Calculations on Ag5Br2PTe4 [Amm2, No. 38] with r2SCAN+rVV10 yield an average QTAIM atomic volume of Ag of 22.1 Å³, an average QTAIM atomic volume of P of 20.4 Å³, an average QTAIM atomic volume of Te of 33.6 Å³ and an average QTAIM atomic volume of Br of 30.8 Å³.
With r2SCAN+rVV10, we obtain for Tl2UPu2Se6 [C2/m] a hole effective mass along [010] of 0.82 m_0, a hole effective mass at 2° from the a axis of 1.1 m_0 and a mh* (2° from c*) of 10 m_0.
With DFT (r2SCAN), we obtain for Be5Zr [P6/mmm, No. 191] a V/N of 10.4 A^3/atom.
Calculations on Ge4La2Ni3Ru [P-4m2, No. 115] with DFT (r2SCAN) yield a La 5d contribution to N(EF) in states per eV per La atom of 0.52, a La 4f contribution to N(EF) in states per eV per La atom of 0.057, a Ni 3d contribution to N(EF) in states per eV per Ni atom of 0.37, a Ru 4d contribution to N(EF) in states per eV per Ru atom of 0.68, a Ge 4s contribution to N(EF) in states per eV per Ge atom of 0.031 and a Ge 4p contribution to N(EF) in states per eV per Ge atom of 0.25.